Computed values

VPbO2 (R-3m) (spins tetrahedral) was studied in DFT (PBEsol), where its DOS near EF (about ±0.4 eV) equals 0.886 states/eV per atom and its largest single-site spin moment (m_max) equals 1.270 μ_B.
Within PET-OMat-S (machine-learned potential), BaPRu2Si (No. 107) is found to have a ΔHf of -0.75 eV atom⁻¹.
VS (I41md) (on the lattice of NbS) was studied in MACE-MPA-0 (machine-learned potential), where its bulk elastic modulus equals 32 GPa.
Within M11, MgTe (Fm-3m) (+1% uniaxial strain along [001], other dimensions held) is found to have an absorption edge at α = 10 μm⁻¹ of 8.070 eV, a R at 589 nm of 12.85 %, a refractive index at 589 nm of 2.118, an extinction coefficient at 589 nm of 0.000, a refractive index at 193 nm of 2.548 and an extinction coefficient at 193 nm of 0.000.